At the HISS level, hydrogen interstitial (H_i) in a-In-Ga-Zn-O with In:Ga:Zn = 1:3:2 (mean over sites) (remark: a learned potential made the glass; not checked against measurements; in r2SCAN it would probably ionise first at some sites; a larger cell would probably lower r2SCAN's barrier at some sites) shows a minimum one-step migration barrier of H from a metal cation to a lattice oxygen, giving OH, in the -1 charge state of 1.25 eV. According to DD-PBE0, an O vacancy in amorphous InGaZnO4 of low density (5.24 g/cm³) (mean over sites) (remark: a learned potential made the glass; not checked against measurements) has a lowest single-step vacancy migration energy, charge state +2 of 0.74 eV.